We ran PBEsol on a thin (100)-oriented layer of Y5P4S (parent-cubic {310} orientation, thickness of about 9 Å, with replacement of the outermost yttrium by scandium) and found that its average DOS within approximately ±0.2 eV of the Fermi level is 0.266 states/eV per atom. We ran r²SCAN+rVV10 on a freestanding sheet of monoclinic SnSe in P2_1/m, no. 11 (4-layer) (remark: doubtful: the cells may differ in a second way, such as a distortion that only some of them made, so their differences needn't come from the stated change) and found that its orientationally averaged effective hole mass (harmonic average) is 0.153 m0. When monoclinic CaNi2In2 in C2/m, no. 12 is calculated with r2SCAN, the a is 10.26 Å, the b-axis length is 4.020 Å, the c-axis lattice parameter is 5.002 Å, the density ρ is 6.415 g/cm^3, the ⟨d_NN⟩ is 2.587 Å and the interaxial angle β in the conventional cell is 103.7 deg. We ran r²SCAN+D3(BJ)-ATM on a Vac_S^0 center (site 4 of 7) in trigonal W3VS7Te in P3m1, no. 156 (36-atom supercell, elemental reference states) and found that its energy of formation is 3.66 eV. When tetragonal Pd4NiIn5 in P4/mmm, no. 123 is calculated with PET-OMat-S (machine-learned potential) (remark: without LO-TO splitting), the highest optical phonon frequency at Γ is 159 cm^-1. When a Hf_i^0 center in trigonal Hf3TaSe8 in P-3m1, no. 164 (36-atom supercell, elemental reference states) is calculated with rev-vdW-DF2 (remark: doubtful: it includes the strain energy of another functional's geometry), the energy of formation is -1.19 eV. We ran r2SCAN on a (10-10)-oriented surface of trigonal Ru3Co2 in P-3m1, no. 164 (t_film = 4.6 Å) (remark: doubtful) and found that its work function Φ is 4.84 eV. When a S_As^0 center in monoclinic ordered La3AsSe0.5S1.5 in C2/m, no. 12 (36-atom host supercell) is calculated with PBEsol, the average DOS within approximately ±0.4 eV of the Fermi level is 0.482 states/eV per atom. When triclinic InGa2As2Sb in P1, no. 1 is calculated with HSEsol, the calculated bandgap energy is 0.74 eV. We ran MACE-MPA-0 (machine-learned potential) on an In_Al center in tetragonal Fe2CoAl4 in I4/mmm, no. 139 (1/16 substitution) and found that its energy of substitution is 1.56 eV. When tetragonal Sc3RhNi2 in P4/mmm, no. 123 is calculated with PBEsol, the elastic stiffness constant C33 is 190.2 GPa, the elastic stiffness constant C44 is 56.32 GPa, the ν (Hill average) is 0.320, the v_L (polycrystal) is 5.621 km s⁻¹, the speed of sound (shear waves, polycrystal) is 2.889 km s⁻¹ and the Debye temperature derived from elastic moduli is 385.9 K. We ran PBEsol on Ti4Ru5Ge in P4/mmm and found that its elastic stiffness constant C44 is 87.73 GPa, its ν (Hill average) is 0.294, its v_L (polycrystal) is 6.513 km s⁻¹, its speed of sound (shear waves, polycrystal) is 3.519 km s⁻¹ and its Debye temperature derived from elastic moduli is 485.4 K.